compound	space group	method	remark	γ_surf [J m⁻²]
(1 1 0)-oriented Mn3Ga7 surface	#12	DFT-r2SCAN	perhaps lowered by a distortion	0.9